We ran r2SCAN+rVV10 on Na₂Mg(SO₃)₂·2H₂O (P-1) and found that its magnetic moment per atom is 0.00 μB/atom. We ran PBE on Li₂(BF₄)F (I4₁/amd) and found that its magnetic moment per atom is 0.00 μB/atom.